Relaxed structures from a DFT study of the etch step (*Ge)2(*GeH)Ge• + CF4(g) → (*Ge)2(*GeH)GeF + CF3(g) (the dangling bond taking F from CF4) on Ge(100)-(2×1), with one H on each dimer atom

They can include metastable forms, forms that only their symmetry keeps from distorting, and reference structures, such as a clean host or a free molecule. Many lattices were held, and may come from another functional. Learned potentials proposed many of the starting structures, and made any amorphous part.

A slab (1 C, 4 F, 56 Ge and 23 H atoms, net moment 1 μB), relaxed in r2SCAN+rVV10 with the first 32 atoms held:
84
Lattice="11.3135 0 0 0 11.3135 0 0 0 27.5" pbc="T T F"
H 3.677 0.849 6.007
H 9.331 0.846 6
H 4.808 1.98 6.007
H 10.467 1.982 6
H 0.846 3.674 6
H 6.505 3.677 6.007
H 1.982 4.811 6
H 7.637 4.808 6.007
H 3.674 6.503 6
H 9.334 6.505 6.007
H 4.811 7.639 6
H 10.465 7.637 6.007
H 0.849 9.334 6.007
H 6.503 9.331 6
H 1.98 10.465 6.007
H 7.639 10.467 6
Ge 2.828 0 6.937
Ge 8.485 0 6.937
Ge 0 2.828 6.937
Ge 5.657 2.828 6.937
Ge 2.828 5.657 6.937
Ge 8.485 5.657 6.937
Ge 0 8.485 6.937
Ge 5.657 8.485 6.937
Ge 1.414 1.414 8.352
Ge 7.071 1.414 8.352
Ge 4.243 4.243 8.352
Ge 9.899 4.243 8.352
Ge 1.414 7.071 8.352
Ge 7.071 7.071 8.352
Ge 4.243 9.899 8.352
Ge 9.899 9.899 8.352
Ge 11.29 0.023 9.762
Ge 2.811 2.849 9.763
Ge 8.506 2.807 9.765
Ge 0.023 5.634 9.761
Ge 5.634 5.679 9.764
Ge 2.853 8.461 9.763
Ge 8.468 8.503 9.763
Ge 5.68 11.292 9.759
Ge 4.25 1.418 11.094
Ge 7.07 4.245 11.097
Ge 9.903 7.068 11.097
Ge 1.415 9.897 11.088
Ge 9.9 1.415 11.264
Ge 1.419 4.245 11.258
Ge 4.243 7.071 11.267
Ge 7.073 9.897 11.254
Ge 2.831 0.001 12.447
Ge 5.669 2.832 12.47
Ge 8.486 5.648 12.465
Ge 0.012 8.476 12.461
Ge 0.007 2.832 12.72
Ge 2.83 5.657 12.731
Ge 5.663 8.485 12.722
Ge 8.486 11.306 12.72
Ge 1.5 1.333 14.006
Ge 7.001 1.487 14.021
Ge 4.329 4.177 14.031
Ge 9.83 4.323 14.019
Ge 7.143 6.987 14.024
Ge 1.339 7.146 14.034
Ge 9.988 9.815 14.009
Ge 4.166 9.986 14.004
Ge 5.127 0.531 15.275
Ge 3.359 2.3 15.269
Ge 7.971 3.349 15.276
Ge 6.189 5.13 15.323
Ge 10.78 6.186 15.288
Ge 9.018 7.957 15.269
Ge 2.308 9.026 15.271
Ge 0.535 10.785 15.27
H 5.502 0.144 16.724
H 2.964 2.674 16.716
H 8.371 2.951 16.717
H 11.131 5.788 16.738
H 8.644 8.349 16.716
H 2.71 8.68 16.721
H 0.16 11.162 16.722
F 2.681 5.848 17.46
C 2.455 6.396 18.647
F 1.36 7.141 18.591
F 3.489 7.154 18.985
F 2.292 5.441 19.55

A slab (1 C, 4 F, 56 Ge and 23 H atoms, net moment 1 μB), relaxed in r2SCAN+rVV10 with the first 32 atoms held:
84
Lattice="11.3135 0 0 0 11.3135 0 0 0 27.5" pbc="T T F"
H 3.677 0.849 6.007
H 9.331 0.846 6
H 4.808 1.98 6.007
H 10.467 1.982 6
H 0.846 3.674 6
H 6.505 3.677 6.007
H 1.982 4.811 6
H 7.637 4.808 6.007
H 3.674 6.503 6
H 9.334 6.505 6.007
H 4.811 7.639 6
H 10.465 7.637 6.007
H 0.849 9.334 6.007
H 6.503 9.331 6
H 1.98 10.465 6.007
H 7.639 10.467 6
Ge 2.828 0 6.937
Ge 8.485 0 6.937
Ge 0 2.828 6.937
Ge 5.657 2.828 6.937
Ge 2.828 5.657 6.937
Ge 8.485 5.657 6.937
Ge 0 8.485 6.937
Ge 5.657 8.485 6.937
Ge 1.414 1.414 8.352
Ge 7.071 1.414 8.352
Ge 4.243 4.243 8.352
Ge 9.899 4.243 8.352
Ge 1.414 7.071 8.352
Ge 7.071 7.071 8.352
Ge 4.243 9.899 8.352
Ge 9.899 9.899 8.352
Ge 11.291 0.022 9.761
Ge 8.507 2.806 9.764
Ge 2.81 2.85 9.763
Ge 0.025 5.633 9.759
Ge 5.632 5.679 9.763
Ge 2.849 8.463 9.765
Ge 8.465 8.504 9.761
Ge 5.678 11.294 9.759
Ge 4.245 1.415 11.096
Ge 7.067 4.242 11.092
Ge 9.906 7.07 11.09
Ge 1.412 9.898 11.094
Ge 9.901 1.413 11.262
Ge 1.418 4.244 11.259
Ge 4.238 7.066 11.265
Ge 7.07 9.899 11.251
Ge 5.655 2.832 12.47
Ge 8.491 5.652 12.45
Ge 0.004 8.48 12.465
Ge 2.829 11.312 12.457
Ge 0.012 2.827 12.718
Ge 2.821 5.657 12.737
Ge 5.65 8.492 12.712
Ge 8.486 11.304 12.716
Ge 1.497 1.329 14.017
Ge 6.992 1.476 14.013
Ge 4.297 4.15 14.043
Ge 9.835 4.322 14.007
Ge 7.166 7.019 13.995
Ge 1.328 7.15 14.041
Ge 9.98 9.817 14.016
Ge 4.158 9.978 14.017
Ge 6.25 5.096 15.195
Ge 5.131 0.517 15.285
Ge 3.356 2.274 15.3
Ge 8.001 3.315 15.265
Ge 10.765 6.186 15.29
Ge 9.014 7.961 15.282
Ge 2.297 9.021 15.289
Ge 0.526 10.786 15.28
H 5.516 0.128 16.73
H 2.97 2.643 16.748
H 8.344 2.98 16.732
H 11.085 5.801 16.748
H 8.615 8.339 16.725
H 2.68 8.662 16.741
H 0.141 11.174 16.726
F 5.927 5.542 16.881
F 2.225 5.501 17.265
C 3.412 5.589 17.862
F 3.518 6.726 18.524
F 3.612 4.556 18.658

A slab (1 C, 4 F, 56 Ge and 23 H atoms, net moment 1 μB), relaxed in r2SCAN+rVV10 with the first 32 atoms held:
84
Lattice="11.3135 0 0 0 11.3135 0 0 0 27.5" pbc="T T F"
H 3.677 0.849 6.007
H 9.331 0.846 6
H 4.808 1.98 6.007
H 10.467 1.982 6
H 0.846 3.674 6
H 6.505 3.677 6.007
H 1.982 4.811 6
H 7.637 4.808 6.007
H 3.674 6.503 6
H 9.334 6.505 6.007
H 4.811 7.639 6
H 10.465 7.637 6.007
H 0.849 9.334 6.007
H 6.503 9.331 6
H 1.98 10.465 6.007
H 7.639 10.467 6
Ge 2.828 0 6.937
Ge 8.485 0 6.937
Ge 0 2.828 6.937
Ge 5.657 2.828 6.937
Ge 2.828 5.657 6.937
Ge 8.485 5.657 6.937
Ge 0 8.485 6.937
Ge 5.657 8.485 6.937
Ge 1.414 1.414 8.352
Ge 7.071 1.414 8.352
Ge 4.243 4.243 8.352
Ge 9.899 4.243 8.352
Ge 1.414 7.071 8.352
Ge 7.071 7.071 8.352
Ge 4.243 9.899 8.352
Ge 9.899 9.899 8.352
Ge 11.29 0.024 9.762
Ge 2.81 2.849 9.765
Ge 8.506 2.808 9.767
Ge 0.024 5.633 9.762
Ge 5.634 5.681 9.764
Ge 2.852 8.463 9.764
Ge 8.465 8.503 9.764
Ge 5.68 11.291 9.762
Ge 4.247 1.414 11.098
Ge 7.069 4.247 11.099
Ge 9.902 7.068 11.096
Ge 1.415 9.902 11.089
Ge 9.899 1.415 11.264
Ge 1.418 4.244 11.261
Ge 4.244 7.074 11.266
Ge 7.07 9.897 11.259
Ge 2.83 -0.001 12.458
Ge 5.667 2.83 12.471
Ge 8.485 5.651 12.47
Ge 0.004 8.487 12.454
Ge 0.005 2.831 12.723
Ge 2.829 5.661 12.729
Ge 5.658 8.487 12.732
Ge 8.482 11.309 12.723
Ge 1.497 1.335 14.014
Ge 6.995 1.487 14.029
Ge 4.326 4.178 14.032
Ge 9.827 4.32 14.024
Ge 7.142 6.99 14.033
Ge 1.333 7.156 14.019
Ge 9.982 9.817 14.012
Ge 4.161 9.984 14.024
Ge 5.124 0.534 15.288
Ge 3.358 2.305 15.277
Ge 7.968 3.348 15.284
Ge 6.191 5.126 15.32
Ge 10.785 6.19 15.282
Ge 9.018 7.958 15.277
Ge 2.289 9.026 15.281
Ge 0.523 10.792 15.277
H 5.497 0.155 16.74
H 2.969 2.677 16.727
H 8.362 2.956 16.727
H 11.17 5.814 16.732
H 8.658 8.35 16.727
H 2.643 8.655 16.739
H 0.141 11.17 16.727
F 5.615 8.435 16.808
F 4.522 6.984 17.989
C 5.382 7.99 18.038
F 6.518 7.579 18.58
F 4.874 8.972 18.767

A slab (1 C, 4 F, 56 Ge and 23 H atoms, net moment 1 μB), relaxed in r2SCAN+rVV10 with the first 32 atoms held:
84
Lattice="11.3135 0 0 0 11.3135 0 0 0 27.5" pbc="T T F"
H 3.677 0.849 6.007
H 9.331 0.846 6
H 4.808 1.98 6.007
H 10.467 1.982 6
H 0.846 3.674 6
H 6.505 3.677 6.007
H 1.982 4.811 6
H 7.637 4.808 6.007
H 3.674 6.503 6
H 9.334 6.505 6.007
H 4.811 7.639 6
H 10.465 7.637 6.007
H 0.849 9.334 6.007
H 6.503 9.331 6
H 1.98 10.465 6.007
H 7.639 10.467 6
Ge 2.828 0 6.937
Ge 8.485 0 6.937
Ge 0 2.828 6.937
Ge 5.657 2.828 6.937
Ge 2.828 5.657 6.937
Ge 8.485 5.657 6.937
Ge 0 8.485 6.937
Ge 5.657 8.485 6.937
Ge 1.414 1.414 8.352
Ge 7.071 1.414 8.352
Ge 4.243 4.243 8.352
Ge 9.899 4.243 8.352
Ge 1.414 7.071 8.352
Ge 7.071 7.071 8.352
Ge 4.243 9.899 8.352
Ge 9.899 9.899 8.352
Ge 11.289 0.024 9.763
Ge 2.809 2.849 9.765
Ge 8.506 2.808 9.768
Ge 0.023 5.633 9.762
Ge 5.633 5.681 9.764
Ge 2.851 8.463 9.764
Ge 8.465 8.504 9.765
Ge 5.68 11.291 9.761
Ge 4.246 1.414 11.097
Ge 7.067 4.247 11.099
Ge 9.901 7.068 11.098
Ge 1.413 9.901 11.09
Ge 9.899 1.415 11.266
Ge 1.416 4.243 11.263
Ge 4.242 7.073 11.268
Ge 7.07 9.898 11.261
Ge 2.828 0 12.456
Ge 5.664 2.832 12.472
Ge 8.483 5.65 12.471
Ge 0.001 8.487 12.458
Ge 0.002 2.832 12.728
Ge 2.827 5.659 12.732
Ge 5.656 8.488 12.731
Ge 8.481 11.312 12.727
Ge 1.496 1.334 14.015
Ge 6.994 1.493 14.031
Ge 4.324 4.177 14.035
Ge 9.822 4.321 14.031
Ge 7.138 6.99 14.033
Ge 1.33 7.156 14.022
Ge 9.981 9.82 14.017
Ge 4.16 9.986 14.02
Ge 5.123 0.534 15.288
Ge 3.355 2.303 15.28
Ge 7.959 3.356 15.291
Ge 6.179 5.137 15.33
Ge 10.781 6.192 15.287
Ge 9.012 7.959 15.279
Ge 2.294 9.022 15.282
Ge 0.526 10.79 15.28
H 5.498 0.147 16.738
H 2.963 2.674 16.729
H 8.357 2.958 16.731
H 11.164 5.816 16.738
H 8.637 8.346 16.729
H 2.666 8.651 16.735
H 0.146 11.171 16.73
F 4.205 6.954 18.335
F 3.982 4.814 18.565
F 5.851 5.77 19.094
C 4.534 5.905 19.076
F 4.092 6.084 20.312

A slab (1 C, 4 F, 56 Ge and 23 H atoms, net moment 1 μB), relaxed in r2SCAN+rVV10 with the first 32 atoms held:
84
Lattice="11.3135 0 0 0 11.3135 0 0 0 27.5" pbc="T T F"
H 3.677 0.849 6.007
H 9.331 0.846 6
H 4.808 1.98 6.007
H 10.467 1.982 6
H 0.846 3.674 6
H 6.505 3.677 6.007
H 1.982 4.811 6
H 7.637 4.808 6.007
H 3.674 6.503 6
H 9.334 6.505 6.007
H 4.811 7.639 6
H 10.465 7.637 6.007
H 0.849 9.334 6.007
H 6.503 9.331 6
H 1.98 10.465 6.007
H 7.639 10.467 6
Ge 2.828 0 6.937
Ge 8.485 0 6.937
Ge 0 2.828 6.937
Ge 5.657 2.828 6.937
Ge 2.828 5.657 6.937
Ge 8.485 5.657 6.937
Ge 0 8.485 6.937
Ge 5.657 8.485 6.937
Ge 1.414 1.414 8.352
Ge 7.071 1.414 8.352
Ge 4.243 4.243 8.352
Ge 9.899 4.243 8.352
Ge 1.414 7.071 8.352
Ge 7.071 7.071 8.352
Ge 4.243 9.899 8.352
Ge 9.899 9.899 8.352
Ge 11.29 0.024 9.763
Ge 8.506 2.808 9.766
Ge 2.807 2.85 9.764
Ge 0.021 5.634 9.763
Ge 5.633 5.681 9.763
Ge 2.851 8.463 9.763
Ge 8.465 8.504 9.765
Ge 5.68 11.291 9.763
Ge 4.243 1.414 11.095
Ge 7.068 4.247 11.095
Ge 9.9 7.07 11.098
Ge 1.414 9.9 11.09
Ge 9.9 1.415 11.265
Ge 1.414 4.243 11.262
Ge 4.243 7.072 11.266
Ge 7.072 9.897 11.262
Ge 5.664 2.829 12.464
Ge 8.485 5.649 12.469
Ge 0.002 8.487 12.458
Ge 2.828 11.312 12.459
Ge 0.002 2.83 12.728
Ge 2.826 5.659 12.727
Ge 5.658 8.486 12.73
Ge 8.486 11.31 12.725
Ge 1.495 1.331 14.018
Ge 6.993 1.488 14.021
Ge 4.322 4.173 14.026
Ge 9.826 4.322 14.029
Ge 7.143 6.989 14.033
Ge 1.33 7.153 14.021
Ge 9.983 9.818 14.018
Ge 4.162 9.982 14.022
Ge 5.125 0.533 15.286
Ge 3.356 2.301 15.277
Ge 7.959 3.351 15.279
Ge 6.177 5.13 15.323
Ge 10.782 6.191 15.29
Ge 9.016 7.959 15.282
Ge 2.299 9.015 15.283
Ge 0.529 10.785 15.285
H 5.507 0.161 16.738
H 2.973 2.679 16.727
H 8.354 2.946 16.719
H 11.168 5.811 16.739
H 8.643 8.354 16.73
H 2.686 8.63 16.73
H 0.147 11.17 16.733
F 8.259 5.732 18.042
F 6.776 4.543 19.082
C 7.987 5.072 19.163
F 8.882 4.111 19.333
F 8.037 5.911 20.187

A slab (1 C, 4 F, 56 Ge and 23 H atoms, net moment 1 μB), relaxed in r2SCAN+rVV10 with the first 32 atoms held:
84
Lattice="11.3135 0 0 0 11.3135 0 0 0 27.5" pbc="T T F"
H 3.677 0.849 6.007
H 9.331 0.846 6
H 4.808 1.98 6.007
H 10.467 1.982 6
H 0.846 3.674 6
H 6.505 3.677 6.007
H 1.982 4.811 6
H 7.637 4.808 6.007
H 3.674 6.503 6
H 9.334 6.505 6.007
H 4.811 7.639 6
H 10.465 7.637 6.007
H 0.849 9.334 6.007
H 6.503 9.331 6
H 1.98 10.465 6.007
H 7.639 10.467 6
Ge 2.828 0 6.937
Ge 8.485 0 6.937
Ge 0 2.828 6.937
Ge 5.657 2.828 6.937
Ge 2.828 5.657 6.937
Ge 8.485 5.657 6.937
Ge 0 8.485 6.937
Ge 5.657 8.485 6.937
Ge 1.414 1.414 8.352
Ge 7.071 1.414 8.352
Ge 4.243 4.243 8.352
Ge 9.899 4.243 8.352
Ge 1.414 7.071 8.352
Ge 7.071 7.071 8.352
Ge 4.243 9.899 8.352
Ge 9.899 9.899 8.352
Ge 11.29 0.024 9.763
Ge 2.809 2.849 9.765
Ge 8.506 2.808 9.766
Ge 0.022 5.633 9.762
Ge 5.633 5.681 9.763
Ge 2.851 8.463 9.763
Ge 8.466 8.503 9.765
Ge 5.68 11.29 9.762
Ge 4.244 1.412 11.096
Ge 7.069 4.246 11.097
Ge 9.901 7.068 11.099
Ge 1.414 9.9 11.089
Ge 9.899 1.415 11.266
Ge 1.414 4.241 11.262
Ge 4.242 7.072 11.265
Ge 7.073 9.898 11.261
Ge 5.666 2.827 12.466
Ge 8.484 5.649 12.472
Ge 0.003 8.487 12.458
Ge 2.827 11.312 12.458
Ge 0.001 2.83 12.73
Ge 2.824 5.659 12.726
Ge 5.657 8.488 12.727
Ge 8.485 11.311 12.727
Ge 1.495 1.33 14.019
Ge 6.993 1.489 14.027
Ge 4.32 4.172 14.021
Ge 9.822 4.32 14.033
Ge 7.139 6.992 14.032
Ge 1.33 7.153 14.023
Ge 9.985 9.819 14.018
Ge 4.161 9.982 14.019
Ge 5.123 0.532 15.285
Ge 3.356 2.302 15.277
Ge 7.956 3.353 15.288
Ge 6.175 5.13 15.311
Ge 10.781 6.191 15.29
Ge 9.014 7.96 15.279
Ge 2.303 9.013 15.286
Ge 0.532 10.782 15.287
H 5.499 0.15 16.736
H 2.972 2.682 16.726
H 8.341 2.961 16.734
H 11.162 5.816 16.741
H 8.643 8.359 16.726
H 2.693 8.627 16.732
H 0.15 11.165 16.736
F 8.087 5.764 18.257
F 6.465 7.193 18.4
F 6.15 5.136 18.993
C 7.024 6.131 18.962
F 7.398 6.429 20.197
